Crystal, Symmetry, Functional, Result
potassium oxide, P-62m, r2SCAN, magnetic moment 0.00 Bohr magnetons per atom
Zr3Ga, I-4, PBE, crystallographic density Dx 6.65 g/cm3; E_compound − E_competing phases 31 meV per atom; energy of cohesion 5.63 eV per atom; total DOS at the Fermi energy 1.08 per eV per atom